First-principles data

We ran PET-OMat-S (machine-learned potential) on D022 VNi₃ (uniaxially strained by -0.5% along [001]) and found that its energy relative to the unstrained cell is 0.140 meV/atom and its uniaxial stress, positive in tension is -0.841 GPa.

We ran DFT (PBE) on SnSiGe2 (C2/m) (-1% biaxial strain in the (001) plane) and found that its energy relative to the unstrained cell is 2.095 meV/atom and its mean in-plane stress, positive in tension is -1.264 GPa.

When HfSnO₄ (P2₁/c, no. 14) (uniaxially strained by +1% along [001]) is calculated with SevenNet-l3i5 (machine-learned potential), the energy relative to the unstrained cell is 0.630 meV/atom and the uniaxial stress, positive in tension is 1.603 GPa.

When α-Ti (under +1.8% shear between [0001] and [1-100]) is calculated with PET-MAD-S 1.6 (machine-learned potential), the energy relative to the unstrained cell is 0.415 meV/atom and the shear stress is 0.430 GPa.